We ran PBEsol ΔSCF on r2SCAN geometries on the Mg_Zn-V_Zn associate in GaInO₄Zn (P2/m) (Ga and Zn ordered in rows, charge -2, atom: Ga with 5 O at 1.87 to 2.03 Å, 3.1 Å from the defect) (remark: such values missed their lab check, which had only other elements) and found that its Ga 2p core-electron binding energy shift (ΔCEBE) relative to the pristine lattice is -0.90 eV.
We ran r2SCAN ΔSCF on r2SCAN+rVV10 geometries on a Hf atom (bonded to 4 N, and to O and Ir of the surface) of intact adsorbed Hf(NMe2)4 on Ir(111), with a quarter layer of O in fcc hollows (2×2) (coverage 0.98 per nm²) (remark: its lab check passed, but had no case like this; its calibration, in a metal, may not carry over; less sure for a transition metal in a compound) and found that its EB(Hf 4f7/2) (EF = 0, calibrated to one experimental line) is 15.22 eV.
When one NO molecule in hydrogenated amorphous silicon carbide (SiC:H) with 42% H (modelled as Si40C44H60) (at one cell's lowest site, centred 2.18 Å from the nearest atom of the undisturbed glass, closest contact O to H 1.96 Å) is calculated with PBE0-D3(BJ) on r2SCAN+rVV10 geometries (remark: not checked against measurements; the glass is a bond-switching model; the search can miss sites where the gas takes an electron or reacts), the solution energy E_sol (gas-phase reference, negative = bound) is 0.12 eV.
When the gas-phase dissociative ionization e⁻ + Hf(NMe2)3(OMe) → Hf(NMe2)2(OMe) + NMe2⁺ + 2 e⁻ is calculated with r2SCAN-D4//ωB97X-D3(BJ) (remark: not checked against measurements; a ground state's spin is unsure; the ion is taken intact, though it has a lower isomer), the reaction threshold energy from thermochemistry at 0 K is 12.42 eV.
When CoCp2 adsorbed on bare monoclinic HfO2(-111) (coverage 0.76 per nm², intact) is calculated with r2SCAN+rVV10, the sum of the net atomic Bader charges over the adsorbate is 0.07 e, the adsorbate-induced shift of the vacuum level is -0.71 eV and the adsorbate magnetic moment, Hirshfeld spin analysis, magnitude is 0.94 Bohr magnetons.
We ran r2SCAN+rVV10 on SF4 adsorbed on Ru(0001), with a full layer of H in fcc hollows (coverage 0.99 per nm², intact) and found that its sum of the net atomic Bader charges over the adsorbate is -0.05 e and its work function change upon adsorption is 0.18 eV.
When interstitial oxygen diffusion in AlTi (P4/mmm) (direction of maximum diffusivity, only weakly anisotropic, in 1 bar H₂O + 1 bar H₂, extrapolated from the dilute limit ignoring compound formation) is calculated with RPBE + harmonic transition-state theory on rescaled r2SCAN geometries and vibrations (remark: not checked against measurements; run without spin, though r2SCAN would give the crystal moments; a lower path may have been missed; reaching this path from the most stable site may cost more; beyond the dilute limit, so only a formal value), the log₁₀ of the permeability Φ (atoms m⁻¹ s⁻¹) at 100 °C is 16.0, the log₁₀ of the permeability Φ (atoms m⁻¹ s⁻¹) at 400 °C is 18.2 and the log₁₀ of the permeability Φ (atoms m⁻¹ s⁻¹) at 800 °C is 19.3.
We ran HSE06 ΔSCF on r2SCAN geometries on an O atom (neighbours Ga at 1.84 Å (which has 4 O), Ga at 1.89 Å (4 O), Ga at 2.01 Å (6 O)) in a-Ga₂O₃ (undefected host, quenched structure no. 3) (remark: not checked against measurements; a learned potential made the glass) and found that its ΔBE(O 1s) relative to the O mean in the defect-free film is -0.57 eV.
When brookite TiO2 with 4 Al for Ti and 2 O vacancies in 8 formula units (lowest arrangement found, stress-free) is calculated with HSE06 on r2SCAN+rVV10 geometries (remark: the same calculation in r2SCAN+rVV10 missed its lab check; the rutile cell is probably only metastable; the brookite cell is partly reconstructed; these methods wrongly put other TiO2 phases below rutile; the brookite cell's phonons weren't tested), the E_rel (rutile reference) is -196.3 meV per formula unit.
We ran optB88-vdW//rev-vdW-DF2 on an adlayer of Cp on Rh(211) (1.07 nm² cell) (remark: not checked against measurements; a forced packing, past saturation) and found that its average formation energy per adsorbed species at 4.7 per square nanometre, relative to CH₄ and H₂ in the gas phase is 4.99 eV.
We ran r2SCAN+rVV10 on the reaction Mg* + 2 F* + 2 HBr(g) → Mg vacancy + MgBr2(g) + 2 HF(g) at a top Mg atom (originally bonded to 5 F) on MgF₂(110) surface (surface area of 1.58 nm² per cell) (remark: this method missed its lab check on which materials etch) and found that its total reaction energy per atom removed is 5.60 eV.
We ran r2SCAN+rVV10//rev-vdW-DF2 on MoOCl₄* → MoOCl₃* + Cl* on Mo(110) already carrying 3.6 × 10¹⁴ C₂H₅/cm² (in-plane cell area 1.12 nm²) (remark: the same calculation in rev-vdW-DF2 missed its lab check on clean surfaces' barriers; the layer rearranges into a higher form than its reference, and a lower one may exist; an adsorbed state may be short-lived; it may split as it lands) and found that its activation barrier relative to the adsorbed reactant is 0.18 eV.
We ran scalar-relativistic LDA on a pair of neutral H and Sc atoms in vacuum (state: lowest found, energy reference: free atoms) (remark: not checked against measurements) and found that its pair potential V(r) at r = 1.2 Å is 0.050 eV, its pair potential V(r) at r = 1.3 Å is -1.147 eV and its pair potential V(r) at r = 1.4 Å is -1.935 eV.
When the gas-phase reaction Ga(NEtMe)3 + H2S → Ga(NEtMe)2(SH) + HNEtMe is calculated with transition-state theory on PBE0-D3(BJ) (remark: not checked against measurements; the reactants first form a complex; the barrier from the reactants' complex may be much higher), the log10 of the reaction frequency per molecule (s⁻¹) in 100 Pa of co-reactant at 200 °C is 3.2, the log10 of the reaction frequency per molecule (s⁻¹) in 100 Pa of co-reactant at 300 °C is 2.9 and the log10 of the reaction frequency per molecule (s⁻¹) in 100 Pa of co-reactant at 400 °C is 2.7.
We ran HSE06 ΔSCF on a Ga atom (bonded to 1 H at 1.84 Å and 4 N at 1.98 to 2.04 Å; bonded to the added H; 4.2 Å into the Al0.25Ga0.75N from the interface at the Ga face (0001) of GaN) (the lower in binding energy of 2 such) at interstitial H (charge -1; 4.8 Å into the Al0.25Ga0.75N from the interface at the Ga face (0001) of GaN) in a stack of pseudomorphic Al₀.₂₅Ga₀.₇₅N/GaN(0001) (remark: atoms' shifts narrowly missed their lab check; one small model of the interface; the alloy is an ordered stand-in) and found that its ΔEB(Ga 2p) relative to the same atom in the defect-free system is -0.70 eV.
When Sc2RuSi2 (C2/m) (r2SCAN structure, axes b < c < a) is calculated with r²SCAN, the ⟨vF⟩ is 2.48 ×10⁵ m/s.
We ran transition-state theory on optB88-vdW//r2SCAN+rVV10 on (cyclopentadienyl)tris(dimethylamido)hafnium adsorbed on SiOCH, modeled as methylated amorphous SiO₂ with 2.8 Si-CH₃ and 1.4 OH per nm² (lateral cell area 1.45 nm², under 10 Pa of gas) (remark: not checked against measurements; one patch of a glass that a learned potential made; the slab may have a lower form) and found that its base-10 logarithm of the equilibrium fractional coverage of the intact adsorbate at 250 °C, without reactions is -4.9.
We ran PBE0-D3(BJ) on the gas-phase reaction Si(OH) → Si + OH and found that its length of the Si-O bond to the dissociating ligand before dissociation is 1.650 angstrom, its cumulative Wiberg-Mayer bond order of the leaving ligand to the remaining fragment is 1.06, its relaxed force constant of the bond that breaks is 447 N/m, its Σq_Bader over the atoms of the leaving ligand, reactant state is -0.83 e and its De (frozen fragment geometries) is 489 kJ/mol.
When an O atom (bonded to 3 In and 1 Zn at 1.96 to 2.25 Å) in amorphous In-Ga-Zn oxide (In:Ga:Zn = 2:1:1) (defect-free, quenched sample 1) is calculated with r2SCAN with semicore states (remark: such values missed their lab check; a learned potential made the glass), the NQCC C_Q for ¹⁷O is 2.44 MHz.
When a C atom (in C2H5; bonded to 2 H and C, and to 3 Co of the surface) of reacted AlEt3 (split into C4H10Al (on Co) and C2H5 (on Co)) on bare Co(0001) (coverage 1.19 per nm²) is calculated with RPBE ΔSCF on r2SCAN+rVV10 geometries (remark: not checked against measurements; other products may be lower), the core-level C 1s binding-energy shift (relative to C bonded to 2 H, C and Al in gaseous AlEt3, after adding the adsorbate-free surface's work function) is -0.33 eV.
We ran r2SCAN with HSE06 band edges on an Ag_Ti center in anatase O₂Ti (I4₁/amd) (under the most favourable growth conditions for the dopant, Δμ_Ag = 0 eV and Δμ_Ti = -7.8 eV relative to the elemental phases) (remark: not checked against measurements) and found that its formation energy (charge -3, Fermi level at VBM) is 10.60 eV and its defect formation energy with EF halfway between the VBM and CBM is 4.05 eV.
When an MFM capacitor of tetragonal (P4mm) PbTiO₃ (001) with its Ni-terminated NiAl(001) top and bottom electrodes shorted (17 cation layers, TiO₂-terminated, CsCl-type NiAl strained to match the film, abrupt interfaces, single domain) is calculated with LDA on r2SCAN+rVV10 geometries (remark: not checked against measurements; carriers spilled into the film in r2SCAN+rVV10, so barriers and fields reflect a pinned band edge, not the interface), the E⊥ in the film (normal to the film plane, negative if opposing P) is -2.9 MV/cm.
When the reaction Si-OH + HF → Si-F + H2O of one molecule with one Si-OH bond in amorphous SiO2 with one OH group to six Si (modelled as Si36O75H6) (at one 1.62 Å bond picked for a low transition state, with the attacked Si bonded to 4 O, and the leaving O to 1 H and 1 Si at an angle of 118° to the bond, with the molecule beside it, before it reacts) is calculated with r2SCAN+rVV10 (remark: the glass is a bond-switching model), the internuclear distance r between the attacked silicon and the leaving oxygen is 1.65 angstrom, the distance of the molecule's fluorine atom from the attacked silicon atom is 3.51 angstrom, the separation of the migrating hydrogen from the molecule-derived fluorine is 0.98 angstrom and the distance between the leaving-group oxygen and the transferring hydrogen is 1.51 angstrom.
We ran ωB97M-V/SMD//B3LYP-D4 on the aqueous cleavage of the Ge-Si bond of Ge(OSiH3)2(SiH3)-SiH3 (a cluster model of SiGe under its native oxide) by HF (3 additional explicit H₂O, etchant at 1 mol L⁻¹, associative reaction path) (remark: this method missed its lab check) and found that its ΔG(separated reactants → reactant complex) at 25 °C is 26.3 kJ/mol, its free energy of the adduct intermediate relative to the isolated reactants at 25 °C is 50.1 kJ/mol, its Gibbs free energy ΔG at 25 °C of the second transition state, in which the Ge–Si bond breaks and H is transferred, referenced to infinitely separated reactants is 155.5 kJ/mol and its Gibbs energy ΔG of the post-reactive complex relative to the reactants at infinite separation (25 °C) is -8.9 kJ/mol.